| Crystal | Symmetry | Theory | Result |
|---|---|---|---|
| BaInSn$_4$ | Immm, #71 | r2SCAN meta-GGA | unscreened free-carrier plasma energy ħω_p 4.39 eV; smallest principal value of unscreened ħω_p 2.86 eV; ħω of the lowest plasmon 11.69 eV; LSPR quality factor −ε′/ε″ (λ = 633 nm) 0.50; absorptance averaged over the solar spectrum in the opaque limit 31 %; T$_{lum}$ (film thickness 10 nm) 19 % |
| CaMg$_{14}$Zr | P4/mmm, #123 | r2SCAN meta-GGA | unscreened free-carrier plasma energy ħω_p 3.75 eV; smallest principal value of unscreened ħω_p 3.50 eV; ħω of the lowest plasmon 11.15 eV; LSPR quality factor −ε′/ε″ (λ = 633 nm) 1.0; absorptance averaged over the solar spectrum in the opaque limit 24 %; T$_{lum}$ (film thickness 10 nm) 20 % |
| NbV$_2$Sn | P4/mmm, #123 | r2SCAN meta-GGA | unscreened free-carrier plasma energy ħω_p 2.67 eV; smallest principal value of unscreened ħω_p 2.53 eV; ħω of the lowest plasmon 18.36 eV; absorptance averaged over the solar spectrum in the opaque limit 44 %; T$_{lum}$ (film thickness 10 nm) 16 %; width of the hyperbolic region 0.00 eV |
| Sr$_3$Rh$_2$Zn | R$\bar{3}$c, #167 | r2SCAN meta-GGA | unscreened free-carrier plasma energy ħω_p 2.77 eV; smallest principal value of unscreened ħω_p 1.99 eV; ħω of the lowest plasmon 7.59 eV; LSPR quality factor −ε′/ε″ (λ = 633 nm) 0.05; absorptance averaged over the solar spectrum in the opaque limit 51 %; T$_{lum}$ (film thickness 10 nm) 42 % |
| V3SiC | Cmcm | r2SCAN meta-GGA | unscreened free-carrier plasma energy ħω_p 3.12 eV; smallest principal value of unscreened ħω_p 2.44 eV; ħω of the lowest plasmon 20.52 eV; LSPR quality factor −ε′/ε″ (λ = 633 nm) 0.08; absorptance averaged over the solar spectrum in the opaque limit 42 %; T$_{lum}$ (film thickness 10 nm) 24 % |
| Hf$_3$Sn | Pm$\bar{3}$m, #221 | r2SCAN meta-GGA | unscreened free-carrier plasma energy ħω_p 3.74 eV; ħω of the lowest plasmon 17.05 eV; LSPR quality factor −ε′/ε″ (λ = 633 nm) 0.54; absorptance averaged over the solar spectrum in the opaque limit 40 %; T$_{lum}$ (film thickness 10 nm) 31 %; mean interband ε″ (800–2500 nm) 44 |
| PtCrO4 | I41md | r2SCAN meta-GGA | unscreened free-carrier plasma energy ħω_p 2.16 eV; ħω of the lowest plasmon 10.22 eV; absorptance averaged over the solar spectrum in the opaque limit 74 %; T$_{lum}$ (film thickness 10 nm) 63 %; width of the hyperbolic region 0.00 eV; mean interband ε″ (800–2500 nm) 3.6 |
| La$_3$Co$_2$ | R$\bar{3}$c, #167 | r2SCAN meta-GGA | unscreened free-carrier plasma energy ħω_p 2.53 eV; smallest principal value of unscreened ħω_p 2.44 eV; ħω of the lowest plasmon 10.00 eV; LSPR quality factor −ε′/ε″ (λ = 633 nm) 0.00; absorptance averaged over the solar spectrum in the opaque limit 39 %; T$_{lum}$ (film thickness 10 nm) 17 % |
| Ti2CN | P4/mmm | r2SCAN meta-GGA | unscreened free-carrier plasma energy ħω_p 5.95 eV; smallest principal value of unscreened ħω_p 5.82 eV; ħω of the lowest plasmon 12.26 eV; absorptance averaged over the solar spectrum in the opaque limit 47 %; T$_{lum}$ (film thickness 10 nm) 49 %; width of the hyperbolic region 0.00 eV |
| ScRh$_4$Zn$_8$ | I4/mmm, #139 | r2SCAN meta-GGA | unscreened free-carrier plasma energy ħω_p 4.86 eV; smallest principal value of unscreened ħω_p 3.66 eV; ħω of the lowest plasmon 13.45 eV; LSPR quality factor −ε′/ε″ (λ = 633 nm) 0.19; absorptance averaged over the solar spectrum in the opaque limit 38 %; T$_{lum}$ (film thickness 10 nm) 36 % |
| BaIrGe$_2$ | Cmcm, #63 | r2SCAN meta-GGA | unscreened free-carrier plasma energy ħω_p 3.98 eV; smallest principal value of unscreened ħω_p 2.49 eV; ħω of the lowest plasmon 12.59 eV; absorptance averaged over the solar spectrum in the opaque limit 50 %; T$_{lum}$ (film thickness 10 nm) 39 %; width of the hyperbolic region 0.00 eV |
| Sc$_2$AsSe | P6$_3$/mmc, #194 | r2SCAN meta-GGA | unscreened free-carrier plasma energy ħω_p 3.60 eV; smallest principal value of unscreened ħω_p 2.03 eV; ħω of the lowest plasmon 10.45 eV; absorptance averaged over the solar spectrum in the opaque limit 61 %; T$_{lum}$ (film thickness 10 nm) 49 %; width of the hyperbolic region 0.48 eV |
| TiNb3Mo | Cm | r2SCAN meta-GGA | unscreened free-carrier plasma energy ħω_p 5.14 eV; smallest principal value of unscreened ħω_p 4.70 eV; ħω of the lowest plasmon 10.62 eV; LSPR quality factor −ε′/ε″ (λ = 633 nm) 0.22; absorptance averaged over the solar spectrum in the opaque limit 32 %; T$_{lum}$ (film thickness 10 nm) 20 % |
| Sc$_2$GaSi$_2$ | P4/mbm, #127 | r2SCAN meta-GGA | unscreened free-carrier plasma energy ħω_p 3.78 eV; smallest principal value of unscreened ħω_p 3.39 eV; ħω of the lowest plasmon 15.85 eV; absorptance averaged over the solar spectrum in the opaque limit 44 %; T$_{lum}$ (film thickness 10 nm) 18 %; width of the hyperbolic region 0.00 eV |
| YAuAs$_2$ | Cmce, #64 | r2SCAN meta-GGA | unscreened free-carrier plasma energy ħω_p 3.46 eV; smallest principal value of unscreened ħω_p 1.17 eV; ħω of the lowest plasmon 15.13 eV; absorptance averaged over the solar spectrum in the opaque limit 47 %; T$_{lum}$ (film thickness 10 nm) 21 %; width of the hyperbolic region 0.49 eV |
| PdPtP | Pnma, #62 | r2SCAN meta-GGA | unscreened free-carrier plasma energy ħω_p 3.41 eV; smallest principal value of unscreened ħω_p 3.36 eV; ħω of the lowest plasmon 18.89 eV; LSPR quality factor −ε′/ε″ (λ = 633 nm) 0.18; absorptance averaged over the solar spectrum in the opaque limit 41 %; T$_{lum}$ (film thickness 10 nm) 24 % |